Computed values

* sodium mercury iodide Na2HgI4 (I-4), (001) biaxial strain, ε = +1%: DFT-PBE conduction-band effective mass 0.64 mₑ
* Al4Se3S (P3m1): revPBE+D3(BJ) conduction-band effective mass 0.69 mₑ
* HfTi2SiO8 (C2/m), (001) biaxial strain, ε = +2%: mBJ conduction-band effective mass 1.60 mₑ
* Si5GeN8 (Cc), -2.4% uniaxial strain along [100]: revPBE+D3(BJ) conduction-band effective mass 0.59 mₑ
* Na2WO4 (Cmcm): DFT-PBE conduction-band effective mass 0.65 mₑ
* Mg5Se2Te3 (R3m): DFT-r2SCAN conduction-band effective mass 0.22 mₑ
* SrSnSe2 (R-3m): DFT-PBE conduction-band effective mass 0.21 mₑ
* indium gallium oxide InGaO3 (R32), (0001) biaxial strain, ε = +2%: DFT (LDA) conduction-band effective mass 0.16 mₑ
* pyrophanite (manganese titanate) (R-3): DFT-PBEsol conduction-band effective mass 2.25 mₑ
* potassium silver selenide K5AgSe3 (P-62m): MS2 conduction-band effective mass 0.30 mₑ
* Sb2STe2, sheet, +2.4% biaxial strain in its plane: DFT-r2SCAN conduction-band effective mass 0.17 mₑ
* cadmium iodide (CdI2), sheet, ε_biax = -1% in plane: WC conduction-band effective mass 0.47 mₑ
* Li6SbBi (R-3m), (0001) biaxial strain, ε = -0.5%: DFT-PBEsol conduction-band effective mass 0.35 mₑ
* barium zirconium tin oxide Ba2ZrSnO6 (P4/mmm): DFT-PBEsol conduction-band effective mass 0.31 mₑ
* zirconium silicate (ZrSiO4) (Pmc21): DFT-PBEsol (remark: doubtful) conduction-band effective mass 1.47 mₑ
* In3Ga3S2Se4 (Cm), -2% uniaxial deformation along [100]: r²SCAN+D3(BJ) conduction-band effective mass 0.16 mₑ